Calculated properties

| Crystal | Case | Method | Remark | Result |
|---|---|---|---|---|
| bare Si(100), with buckled dimers (p(2×2)) | reaction ZrCl4 → ZrCl3* + Cl* (dissociative adsorption), 1.18 nm² supercell | r2SCAN+rVV10 | - | change in the cell's outward dipole (with the products adsorbed, from the surface before the step) 0.03 e Å |
| β-Si3N4(0001) with a mixed termination of 6.0 NH2 nm⁻² and 6.0 NH nm⁻² | etch step (*N)2(*NH)SnF + HF(g) → (*N)2SnF2···*NH2 (HF adding across the Sn-N back bond (to *NH); Sn in place of the reacting Si atom), 1.50 nm² surface cell | r2SCAN+rVV10 | the saddle may be that of another motion | μ⊥(TS) − μ⊥(initial surface) per cell, positive toward the vacuum -0.21 e Å |
| clean AlN(11-20) | reaction GaCl(g) → GaCl* (adsorption of a growth species), 1.07 nm² cell | r2SCAN+rVV10 | - | change in the cell's outward dipole (with the molecule adsorbed, from the slab before adsorption) -0.03 e Å |
| SiO2(101) surface in the α-cristobalite phase with a silanol number of 4.9 OH/nm² (single silanols) | etch step (*O)3Sn(OH) + HF(g) + H2O(g) → (*O)3SnF + H2O(g) + H2O(g) (HF replacing OH, with H2O as the proton's relay; Sn in place of the reacting Si atom), 1.63 nm² surface cell | r2SCAN+rVV10 | - | post-reaction outward dipole of the simulation cell minus that of the pre-reaction surface (any gas-phase product excluded) -0.02 e Å |
| Si0.5Ge0.5(100)-(2×1):H (one H per dimer atom) | etch step (*Ge)2(*GeH)Si(OH) + H2O(g) + H2O(g) → (*Ge)2Si(OH)2 + *GeH2 + H2O(g) (H2O breaking the Si-Ge dimer bond, with a second H2O as the proton's relay), central Si with r(Si–O) = 1.66 Å and r(Si–Ge) = 2.39, 2.39, 2.46 Å before reaction, scissile bond 2.46 Å, A_cell = 1.22 nm² | r2SCAN+rVV10 | one random arrangement of the alloy | μ⊥(TS) − μ⊥(initial surface) per cell, positive toward the vacuum 0.25 e Å; q_Hirshfeld(reacting Ge, TS) -0.10 e; q_Hirshfeld(reacting Si, TS) 0.28 e; post-reaction outward dipole of the simulation cell minus that of the pre-reaction surface (any gas-phase product excluded) -0.03 e Å |